DFT results

crystal  symmetry  case  method  remark  isotropic ¹¹B hyperfine coupling a [MHz]  axial ¹¹B hyperfine coupling b (A∥ = a + 2b) [MHz]
h-BN  P63/mmc  O on N's site next to a vacancy of B, at the measured lattice, charge 0, spin 1, about C2v symmetry, nucleus: B with 3 N at 1.44 to 1.45 Å, 3.7 Å from the atom with the most spin, mean of 2 alike, the lower in isotropic coupling's size of 2 such  r2SCAN on HSE06 geometries  in a test radical the isotropic part was over 25% off the all-electron value  4.93  0.82